First-principles data

Compound	Functional	Remark	E(substitutional Re) − E(most stable Re state there) [eV]	Excess energy of the Re_Ir–V_Ir defect complex over the most favorable Re state there [eV]	ΔE_int for Re (interstitial or interstitialcy, relative to the most stable Re state there) [eV]
grain boundary diffusion of Re along the Σ5 (210)[001] symmetric tilt grain boundary in fcc Ir	DFT (PBEsol)	the same calculation in r2SCAN missed its lab check	0.00	1.31	1.93